wurtzite GaN [P63mc], Re on Ga's site, charge +3, spin 1/2, about Cs symmetry, nucleus: N with 1 Re at 1.86 Å and 3 Ga at 2.06 to 2.14 Å, 1.86 Å from the atom with the most spin | r2SCAN on HSE06 geometries (remark: the sign means little, as η is near 1) | ¹⁴N nuclear quadrupole coupling constant -0.47 MHz
AlN (aluminium nitride), Hf on the Al site adjacent to Mg on the Al site, charge -1, spin 1/2, about Cs symmetry, nucleus: N with 3 Al at 1.87 to 1.89 Å and 1 Hf at 2.12 Å, 2.12 Å from the atom with the most spin | r2SCAN on HSE06 geometries | ¹⁴N nuclear quadrupole coupling constant 0.60 MHz | N↑ − N↓ in the atom's Voronoi cell 0.050 electrons